First-principles data

## La3RhPt2In3 [P31m], Al substituting for In, 1 in 9
r2SCAN meta-GGA results
substitution energy E_sub: -0.11 eV

## tetragonal Ru3 Ti4 W1 [P4/mmm, #123], zirconium substituting for titanium (8-fold site), sublattice concentration 1/16
r2SCAN+rVV10 results
substitution energy E_sub: 0.56 eV

## KLaTi2O6 [C2/m], N substituting for O (4-fold site), 1 in 18
SevenNet-0+D3(BJ) (machine-learned potential) results
substitution energy E_sub: 4.71 eV

## Ta2Nb7 [C2/m], W substituting for Nb (site 1 of 4), 1 in 28
GGA-PBEsol results
substitution energy E_sub: -0.09 eV

## chalcopyrite copper gallium ditelluride, aluminum substituting for copper, sublattice concentration 1/8
MACE-MPA-0+D3(BJ) (machine-learned potential) results
substitution energy E_sub: 0.39 eV

## orthorhombic Ag1 Mo5 Nb1 Pt1 [Pmm2, #25], indium substituting for silver, sublattice concentration 1/4
vdW-DF results
remark: doubtful: it includes the strain energy of another functional's geometry
substitution energy E_sub: -0.59 eV

## rhombohedral N2 Sc2 Zr1 [R3̄m, #166], indium substituting for scandium, sublattice concentration 1/14
r2SCAN+SOC results
substitution energy E_sub: 1.74 eV

## tetragonal Al4 Hf1 Ni2 Zn1 [I4/mmm, #139], tantalum substituting for hafnium, sublattice concentration 1/4
PET-OMat-S (machine-learned potential) results
substitution energy E_sub: 0.52 eV